Ba3ClInS4 (space group I4/mcm, no. 140), neutral Cl-on-S antisite (Cl_S), supercell of 36 atoms by HSE06 hybrid DFT → calculated largest energy gap near the Fermi level 2.272 eV, calculated HOMO-LUMO energy gap ΔEHL 1.092 eV, net spin magnetisation per cell 1 Bohr magnetons, largest single-site spin moment (m_max) 0.202 Bohr magnetons
Ag2SiTe4Zn (space group I-42m, no. 121), neutral vacancy on the Te sublattice (V_Te), supercell of 32 atoms by DD-r2SCANH → calculated largest energy gap near the Fermi level 0.872 eV, calculated HOMO-LUMO energy gap ΔEHL 0.872 eV
manganese disulfide, 2D slab by TM → calculated largest energy gap near the Fermi level 0.256 eV, calculated HOMO-LUMO energy gap ΔEHL 0.256 eV
Cs2N3Br (space group P4/mbm), neutral N vacancy (2-fold site), 24-atom cell by HSE06 hybrid DFT → calculated largest energy gap near the Fermi level 3.760 eV, calculated HOMO-LUMO energy gap ΔEHL 1.372 eV, net spin magnetisation per cell 1 Bohr magnetons, largest single-site spin moment (m_max) 0.184 Bohr magnetons